Compound	Symmetry	System	Method	Remark	Result
the reaction SiH3Cl* → SiH3* + Cl* on Co/Si-terminated CoSi(100) precovered with 1.9 (EtCp) per nm²	-	1.56 nm² cell	RPBE//rev-vdW-DF2	the clean surface's value is doubtful; the clean surface's cell may differ in width	ETS(covered) − ETS(clean), both relative to the gas phase 0.24 eV
bixbyite In2O3	Ia-3	Pd on In's site, on the In site with 6 O neighbours at a mean 2.18 Å, net spin 0 μB at charge +1 and 1 μB at charge 0	HSE06 + one-dimensional multiphonon theory	the host also self-traps holes; such values missed their lab check badly, and real capture can be far faster	hole capture cross section by direct multiphonon emission at room temperature for the defect in charge state 0 7.3e-19 cm²; hole capture cross section by direct multiphonon emission at 150 K for the defect in charge state 0 1.7e-19 cm²; hole capture cross section by direct multiphonon emission at 450 K for the defect in charge state 0 2.8e-18 cm²; nonradiative hole capture coefficient at room temperature, direct multiphonon emission, for a centre initially in charge state 0 3.8e-12 cm³/s; local Arrhenius activation energy of the cross-section for capturing a hole at charge 0, near 300 K 0.08 eV
ordered Hf0.5Zr0.5O2	Cmmm	Pt interstitial (Pt_i)	r²SCAN with HSE06 band edges	a lower state may be missing; spin-orbit coupling matters here, and is left out; less sure for a partly filled d or f shell; the carriers may be the host's own; a charge may not be stable; the host's gap may be too narrow	(-2/-4) level relative to the valence band maximum 4.79 eV; (-2/-4) level's depth below the conduction band minimum 0.51 eV
H3PO4 attack in water on the Si-O bond of SiF-O at a corner of the otherwise H-terminated prism Si6O9, on its inter-triangle edge (cluster model of SiO2)	-	3 additional explicit water molecules, 1 M etchant, associative mechanism	B3LYP-D4/C-PCM	this method missed its lab check; the vibrations don't confirm a saddle	Gibbs free energy increase at 25 °C between the two points that define the ωB97M-V barrier 57.3 kJ mol⁻¹
monoclinic HfO2	P21/c	complex of the Cu interstitial and a Sr atom occupying a Hf lattice site (Cu_i–Sr_Hf), charge +2, spin 1/2, about C1 symmetry, nucleus: Hf with 7 O at 2.03 to 2.26 Å, 3.12 Å from the atom with the most spin	HSE06	-	N↑ − N↓ in the atom's Voronoi cell -0.004 electrons; d-projected spin magnetization within the atom's PAW sphere -0.003 electrons
(101) surface of α-cristobalite SiO2 with 4.9 Q³ silanols per nm²	-	reaction O-H* + SiHMe(OEt)2 → O-SiHMe(OEt)* + EtOH (first ligand exchange), 1.63 nm² surface cell	r²SCAN+rVV10	-	vacuum-aligned highest occupied eigenvalue of the initial slab -8.31 eV; E_LUMO − E_vac of the slab before reaction -1.60 eV; outward dipole change Δμ per cell (TS − initial surface) 0.47 e Å
alpha-quartz GeO2	-	complex of a Si atom occupying a Ge lattice site and a Si atom occupying a Ge lattice site (Si_Ge–Si_Ge), charge 0, atom: Si with 4 O at 1.62 to 1.63 Å, part of the defect	HSE06 ΔSCF on r²SCAN geometries	such values missed their lab check; the frozen core may make Si's shifts 10 to 20% too large	Si 2p XPS chemical shift vs. Si on the Ge site (q = 0) 0.07 eV
sinoite (Si2N2O)	-	complex of an O antisite on the N site and a N antisite on the O site (O_N–N_O), charge-state-specific ground-state geometry	HSE06	not checked against measurements	change in defect formation energy at -1.5% volumetric strain under hydrostatic deformation, charge state -2, Fermi level at the VBM 32 meV; change in defect formation energy at +1.5% volumetric strain under hydrostatic deformation, charge state -2, Fermi level at the VBM -1 meV; ΔE_form (-2% biaxial strain, (001) plane, q = -2, EF at VBM) -10 meV; ΔE_form (+2% biaxial strain, (001) plane, q = -2, EF at VBM) 178 meV; change in defect formation energy at -1% strain under uniaxial stress along [100], charge state -2, Fermi level at the VBM -54 meV; change in defect formation energy at +1% strain under uniaxial stress along [100], charge state -2, Fermi level at the VBM 45 meV
hydroxylated α-Al2O3(0001) termination with 15.3 μ-OH/nm²	-	C atom (in a molecule with no bond to the surface; bonded to 2 H and 2 C) of intact adsorbed (2,4-dimethylpentadienyl)(ethylcyclopentadienyl)ruthenium, surface coverage 0.73 nm⁻²	r²SCAN ΔSCF on r²SCAN+rVV10 geometries	not checked against measurements	core-level C 1s binding-energy shift (relative to C bonded to 2 H and 2 C in gaseous Ru(EtCp)(dmpd)) -0.77 eV; initial-state part of the C 1s shift (relative to C bonded to 2 H and 2 C in gaseous Ru(EtCp)(dmpd)) -0.11 eV; final-state (screening) part of the C 1s shift (relative to C bonded to 2 H and 2 C in gaseous Ru(EtCp)(dmpd)) -0.66 eV
RuTi	Pm-3m	Ga on Ti's site, rich limits set by the pure elements or spontaneous vacancies, ignoring other compounds	optB86b-vdW on r²SCAN geometries	not checked against measurements	Ga impurity formation energy in the Ru-rich limit, referenced to bulk Ga -1.32 eV; Ga impurity formation energy in the Ti-rich limit, referenced to bulk Ga 0.20 eV
diamond-cubic Ge	Fd-3m	complex of the H interstitial and substitutional Sn (H_i–Sn_Ge), at the measured lattice, charge 0, spin 1/2, about C3v symmetry, nucleus: H with 1 Ge at 1.64 Å, part of the defect, 4.48 Å from the atom with the most spin	PBEsol on HSE06 geometries	this charge is never the stable one; not a gapped ground state in this method; sensitive to the k-mesh	isotropic ¹H HFCC a_iso 83.2 MHz; electron–nuclear dipolar coupling A_dip of ¹H (A∥ = A_iso + 2A_dip) 0.06 MHz; N↑ − N↓ in the atom's Voronoi cell 0.046 electrons
amorphous Ga-Zn oxide (Ga:Zn = 1:2)	-	O atom (neighbours Zn at 1.85 Å (which has 3 O), Zn at 1.94 Å (4 O), Zn at 1.99 Å (5 O), Zn at 2.48 Å (5 O)), defect-free, quenched sample 4	LAK ΔSCF on r²SCAN geometries	not checked against measurements; a learned potential made the glass	O 1s core-level binding energy shift relative to the O average in the defect-free film -0.23 eV
reaction [Rh(H2O)6]³⁺ + C6H4N3⁻ ⇌ [Rh(C6H5N3)(OH)(H2O)4]²⁺ + H2O in aqueous solution	-	ligand, in any protonation state: benzotriazole	ωB97M-V/SMD//B3LYP-D4 with no outer waters	this method missed its lab check; the method's mean absolute error on like measurements is 9.3 log units	base-10 logarithm of the binding constant K at 25 °C 23.2; ΔrG⦵(25 °C) -132.5 kJ mol⁻¹
amorphous In-Zn oxide (In:Zn = 1:2)	-	O atom (neighbours Zn at 1.93 Å (which has 4 O), Zn at 2.01 Å (5 O), Zn at 2.10 Å (4 O), In at 2.14 Å (5 O); 2.03 Å from the defect) at an O vacancy (charge +2; the missing O was bonded to 2 In and 2 Zn; nearest metals In at 2.4 Å, In at 2.4 Å, Zn at 2.5 Å, Zn at 2.5 Å and Zn at 2.8 Å), 1 eV broadening, energy scale calibrated to ZnO's measured peak	r²SCAN with a full core hole	not checked against measurements; a learned potential made the glass; includes a lasting rearrangement of the glass	maximum cross-section σ_max of the 1st of 2 O K-edge absorption peaks 1.08 Mb; X-ray absorption cross-section σ at the 2nd of 2 O K-edge peaks 0.97 Mb
dissociation of adsorbed N2O into adsorbed N2 and O on Ru(0001) with 1.3 preadsorbed ethylbenzene molecules per nm²	-	1.59 nm² cell, PhEt: ethylbenzene	r²SCAN+rVV10//rev-vdW-DF2	not checked against measurements	surface reaction energy ΔE, each adsorbate in its own cell -2.78 eV
Si(111) with a monolayer of H in on-top sites (one per top-layer Si)	-	recoil ejection of H from the surface, 4.932 eV recoil of the topmost H atom (1 H-Si bond to the surface) at 50° to the outward normal, random open azimuth, 1.15 nm² supercell, 0 K, one trajectory	r²SCAN molecular dynamics	-	potential energy gain after 3.13 fs 1.63 eV; potential energy gain after 8.26 fs 3.18 eV; potential energy gain after 16.69 fs 3.45 eV; potential energy gain after 27.03 fs 3.51 eV; potential energy gain after 38.65 fs 3.52 eV; potential energy gain after 50.87 fs 3.52 eV
wurtzite GaN	P63mc	Fe on Ga's site next to Li on Ga's site, charge +1, spin 3, about Cs symmetry, nucleus: Fe with 4 N at 1.84 to 1.95 Å, part of the defect and with the most spin	r²SCAN on HSE06 geometries	transition-metal guests' couplings missed their lab check; may be spin-contaminated; the orbital term is left out, and may be large	isotropic component of the ⁵⁷Fe A tensor -6.99 MHz; axial component T of the ⁵⁷Fe hyperfine tensor (A∥ = a_iso + 2T) -1.33 MHz
Ge–Si bond cleavage in GeH3-SiH3 (SiGe cluster model) by OH⁻ and N(CH3)4⁺ in aqueous solution	-	with 3 extra waters treated explicitly, 1 mol L⁻¹ preassembled etchant, direct pathway involving no adduct	LC-ωPBE-D3(BJ)/SMD//B3LYP-D4	this method missed its lab check; the change with temperature is unreliable; ωB97M-V's barriers for Ge and SiGe are far above those from measured etch rates	log10 of the per-bond transition state theory rate in s⁻¹ at 80 °C with 1 M preformed etchant complex -5.8
TS2 of the aqueous SiH(GeH3)(OH)-GeH3 + H2O reaction assisted by H3PO4 (Si–Ge cleavage, cluster model of SiGe)	-	3 further explicit waters, etchant at 1 mol/L, direct path with no adduct; at this point: 2 H transfers	B3LYP-D4/C-PCM	-	interatomic distance r(Si-Ge) for the bond to the departing group 4.184 angstrom; unsigned wavenumber of the imaginary mode 1271 1/cm
TaAl3	I4/mmm	D022 structure, shear on the (110) plane in the [1-11] direction, remaining stresses relaxed to zero	r²SCAN	-	shear stress based on instantaneous area at a shear strain γ of 1.4% 1.47 GPa; shear stress based on instantaneous area at a shear strain γ of 3.5% 3.66 GPa; shear stress based on instantaneous area at a shear strain γ of 7% 7.16 GPa; shear stress based on instantaneous area at a shear strain γ of 10.5% 10.3 GPa; shear stress based on instantaneous area at a shear strain γ of 14% 12.7 GPa; shear stress based on instantaneous area at a shear strain γ of 17.5% 14.5 GPa
otherwise H-covered C(001)-2×1 (diamond)	-	reaction NH2* → NH2(g) (desorption of a radical) at a surface C atom, C-H at a neighbouring site, 1.01 nm² periodic surface cell	ωB97M-V//r²SCAN+rVV10	not checked against measurements	energy of desorption 4.30 eV
CuAl2	I4/mcm	free-standing 0.75 nm thick (101) film, 12 atomic layers, both faces Al-terminated and cut 0.34 Å above the next Cu layer, with 4.3 N atoms/nm² adsorbed in an ordered layer on the top face, 300 K, current along [1-1-1]	r²SCAN	not checked against measurements; partly reconstructed from the ideal cut	width-normalised Sharvin conductance GSh/W 4.10 G₀/nm; Sharvin conductance per unit area 0.424 ×10¹⁵ S/m²; ballistic G/A as a fraction of the bulk value 0.444; σ/σ_bulk (same constant τ) 0.298; ballistic conductance normalized to the clean-film value in the same crystallographic direction 0.658
hydroxylated hexagonal La2O3(0001), with 10.0 OH per nm²	-	Cl atom (bonded to La of the surface; accepting 4 H bonds from O; one of 2 alike) of reacted SiH2Cl2 (split into SiH2 (on O) and 2 × Cl (on La)), coverage 0.83 per nm²	r²SCAN on r²SCAN+rVV10 geometries	one of several forms of this termination; the surface is metastable, as it has a lower form; other products may be lower	ground-state q_Bader(Cl) -0.75 e
Rh	Fm-3m	Sb randomly substituted for Rh, defect-to-lattice-site ratio 2.9:100, frozen ions, orientationally averaged	r²SCAN + Kubo-Greenwood on PBEsol geometries	-	residual electrical resistivity 10.6 micro-ohm cm; specific residual resistivity of the defects ρ0/c 3.7 μΩ cm per % of sites